Calculated properties

crystal & symmetry & theory & remark & energy of formation [eV per atom] \\
\hline
As4Se3SBr4 & Cm & DFT-LDA & - & -0.4 \\
NaSrCdBi & F-43m & HSE06 hybrid DFT & - & -0.5 \\
BeCd3STe3 & R3m & HSE06 hybrid DFT & - & -0.5 \\
RbMgRhH6 & F-43m & mBEEF & - & -0.2 \\
K3H2F & Immm & HSE06 hybrid DFT & - & -1.1 \\
ordered Ba0.5Sr0.5Pb2As2 & P2/m & vdW-DF3-opt1 & - & -0.6 \\
ZnPbAsSb & Cc & BEEF-vdW & doubtful: it includes the strain energy of another functional's geometry & 0.0 \\
HfTaCSb & P6_3mc & DFT-LDA & - & -0.6 \\
ordered InAs0.25Sb0.75 & Pmm2 & OFR2 & - & -0.2 \\
HgZnCdSe3 & Cc & DFT (PBEsol) & - & -0.5 \\
Y2Mn2FeCoGe4 & C222 & r2SCAN+rVV10 & - & -0.6 \\
YCu2Sn & Fm-3m & PET-MAD-S 1.6 (machine-learned potential) & - & -0.4 \\
Ga3P3Te4Se2 & P-1 & DFT (PBEsol) & - & 0.0 \\
VMnIn2 & F-43m & MACE-MPA-0 (machine-learned potential) & - & 0.4 \\
TlInS2-II & R-3m & DFT (PBEsol) & - & -0.5 \\
SnSbO2I & I4mm & HSE06 hybrid DFT & - & -1.0 \\
Nb2BC & Amm2 & MACE-MPA-0 (machine-learned potential) & - & -0.4 \\
Fe6Ga3Al2V & Immm & r2SCAN meta-GGA & doubtful: it relaxed to a cell whose proportions differ from the given one's by over 8% & -0.1 \\
BaPdAs & P-6m2 & r2SCAN+rVV10 & - & -1.1 \\
Cu2Si & Cmcm & DFT (PBEsol) & - & -0.1 \\
LaAgSb & I4_1md & DFT-LDA & doubtful: it includes the strain energy of another functional's geometry & -0.7 \\
YInCu & I4mm & PET-OMAD-S (machine-learned potential) & - & -0.3 \\
ScGa3Se4Te2 & C2 & DFT (PBEsol) & - & -0.5 \\
Cd2Zn3S3Se2 & Imm2 & DFT (PBEsol) & - & -0.7 \\